Computed values

harmonic transition-state theory on optB88-vdW//rev-vdW-DF2 run on H₂(ads) → 2 H(ads) on Rh(211) with 5.6 preadsorbed Cl atoms per nm², in-plane cell area 1.07 nm² (remark: the same calculation in rev-vdW-DF2 missed its lab check on clean surfaces' barriers) finished: log10 of the forward rate constant in s⁻¹ (200 °C) = 13.0, log10 of the forward rate constant in s⁻¹ (300 °C) = 13.0, log10 of the forward rate constant in s⁻¹ (400 °C) = 13.0, log10 of the backward rate constant in s⁻¹ (300 °C, per site at unit coverages) = 9.4, log10 of the reaction probability per collision from the gas (300 °C, if the layer doesn't block it) = -0.2
harmonic transition-state theory on RPBE//rev-vdW-DF2 run on the reaction Ir(CH2CHCH2)3* + O* → Ir(CH2CHCH2)2(CH2CCH2)* + OH* on Ir(211) precovered with 7.7 O per nm², 1.82 nm² cell (remark: the surface itself rearranges; the layer rearranges into a higher form than its reference, and a lower one may exist; may be too fast, as any rise to the separated fragments isn't counted) finished: log10 of the forward rate constant in s⁻¹ (200 °C, per site at unit coverages) = -18.1, log10 of the forward rate constant in s⁻¹ (300 °C, per site at unit coverages) = -13.1, log10 of the forward rate constant in s⁻¹ (400 °C, per site at unit coverages) = -9.5
harmonic transition-state theory on rev-vdW-DF2 run on SiF₃N(CH₃)₂(ads) → SiF₂N(CH₃)₂(ads) + F(ads) on NiSi(010) (Ni/Si termination, b < a < c) (remark: this method missed its lab check on barriers) finished: log10 of the forward rate constant in s⁻¹ (200 °C) = 8.2, log10 of the forward rate constant in s⁻¹ (300 °C) = 8.8, log10 of the forward rate constant in s⁻¹ (400 °C) = 9.3, log10 of the backward rate constant in s⁻¹ (300 °C, per site at unit coverages) = -0.6, log10 of the reaction probability per collision from the gas (300 °C) = -4.4
harmonic transition-state theory on RPBE//rev-vdW-DF2 run on reaction RuO(PhEt)* → Ru(PhEt)* + O* on Ru(10-11), PhEt: ethylbenzene (remark: an adsorbate's ring lies on the surface, and has nearly left its metal) finished: log10 of the forward rate constant in s⁻¹ (200 °C) = 13.0, log10 of the forward rate constant in s⁻¹ (300 °C) = 13.1, log10 of the forward rate constant in s⁻¹ (400 °C) = 13.1
harmonic transition-state theory on optB88-vdW//rev-vdW-DF2 run on the reaction Mo(N(CH3)2)4* → Mo(N(CH3)2)3* + N(CH3)2* on Mo(110) precovered with 11.4 Si per nm², 1.75 nm² cell (remark: the same calculation in rev-vdW-DF2 missed its lab check on clean surfaces' barriers; includes a transfer of charge that depends on the cell, and is probably overstated; the surface itself rearranges; DFT didn't follow the whole path; may be too fast, as any rise to the separated fragments isn't counted) finished: log10 of the forward rate constant in s⁻¹ (200 °C) = 7.3, log10 of the forward rate constant in s⁻¹ (300 °C) = 7.9, log10 of the forward rate constant in s⁻¹ (400 °C) = 8.4